Computed values

Compound	Symmetry	System	Theory	Remark	Result
Al3Nb (niobium trialuminide)	I4/mmm	aluminum-on-niobium-site plus niobium monovacancy pair, TiAl3 prototype, Pearson symbol tI8	r2SCAN meta-GGA	not checked against measurements	activation volume of migration in the basal plane 6.4 Å³; in-plane attempt frequency ν* (Vineyard), basal plane 590 THz; absolute value of the imaginary vibrational frequency at the transition state for diffusion within the basal plane 2.9 THz
NiSi (nickel monosilicide)	Pnma	Si vacancy defect	r2SCAN meta-GGA	not checked against measurements	saddle-point volume minus initial-state volume for a jump along b 0.4 Å³; attempt frequency for hops along the b axis (Vineyard theory) 20 THz; absolute value of the imaginary vibrational frequency of the transition state for the hop along b 4.1 THz
Mo5Si3 (pentamolybdenum trisilicide)	I4/mcm	Si vacancy defect	r2SCAN meta-GGA	not checked against measurements	pressure derivative of the migration enthalpy, ∂H_m/∂p, for hops along c 2.6 Å³; Vineyard attempt frequency along c 2.6 THz; magnitude of the imaginary frequency at the saddle point along c 5.3 THz
Sc-Al compound ScAl	Pm-3m	scandium-on-aluminum-site plus aluminum monovacancy pair	r2SCAN meta-GGA	not checked against measurements; uses lower magnetic states in which it wasn't relaxed	migration volume ΔV_m 4.8 Å³; Vineyard attempt frequency 63 THz; modulus of the transition state's imaginary vibrational frequency 2.3 THz
Al3Zr (zirconium trialuminide)	I4/mmm	paired Al and Zr vacancies, ZrAl3 prototype, tI16	r2SCAN meta-GGA	not checked against measurements; a lower path may exist	activation volume of migration in the basal plane 1.8 Å³; in-plane attempt frequency ν* (Vineyard), basal plane 57 THz; absolute value of the imaginary vibrational frequency at the transition state for diffusion within the basal plane 3.5 THz
Al4Ca	I4/mmm	Al vacancy	r2SCAN meta-GGA	not checked against measurements	activation volume of migration in the basal plane -4.1 Å³; in-plane attempt frequency ν* (Vineyard), basal plane 4.1 THz; absolute value of the imaginary vibrational frequency at the transition state for diffusion within the basal plane 2.1 THz
W5Si3 (pentatungsten trisilicide)	I4/mcm	Si interstitial	r2SCAN meta-GGA	not checked against measurements	activation volume of migration in the basal plane 4.5 Å³; in-plane attempt frequency ν* (Vineyard), basal plane 14 THz; absolute value of the imaginary vibrational frequency at the transition state for diffusion within the basal plane 2.4 THz
Ni2Al3	P-3m1	Ni on Al's site paired with one Al vacancy	r2SCAN meta-GGA	not checked against measurements; its lowest form is Ni vacancy plus 2 × Ni on Al's site; a lower path may exist	pressure derivative of the migration enthalpy, ∂H_m/∂p, for hops along c 6.8 Å³; Vineyard attempt frequency along c 0.96 THz; magnitude of the imaginary frequency at the saddle point along c 3.9 THz